- Ba2LaTaO6 (barium lanthanum tantalum oxide) (Fm-3m): PET-OMAD-S+D3(BJ) (machine-learned potential) mean atomic volume 16 Å3/atom